HSE06 (partly with r²SCAN force constants) + T-matrix and Boltzmann transport predicts that a magnesium substitutional on silicon (MgSi) in 4H-SiC (P6_3mc) (4H polytype, quasi-cubic (k) Si site, charge -2, no free-carrier scattering, 1e20 defects/cm³, 300 K, relaxation-time approximation) (remark: the same calculation in r2SCAN missed its lab check on dopants that give free carriers; the defect's scattering is probably a little low) has a 50% accumulation frequency of the lattice thermal conductivity of 3.9 THz and a MFP at the 50% point of the phonon thermal conductivity accumulation function of 1100 nm.